Computed values

Within PBEsol, the (001) surface of Rb2CoF4 (space group I4/mmm) (20.5 Å film) is found to have a surface energy of 0.1 J/m². Within r²SCAN+rVV10+SOC, the (010) orthorhombic W7Ag surface (space group Cmmm, No. 65) (t_film = 11.1 Å) (remark: doubtful: it includes the strain energy of another functional's geometry) is found to have a surface energy of 3.5 J/m². the (10-11) trigonal PtAg surface (space group P-3m1, No. 164) (t_film = 9.3 Å) was studied in LDA (remark: doubtful: it includes the strain energy of another functional's geometry), where its surface energy equals 2.1 J/m². the (010) orthorhombic Sc6ZnAl5 surface (space group Cmmm, No. 65) (t_film = 14.2 Å) was studied in r²SCAN, where its surface energy equals 1.4 J/m².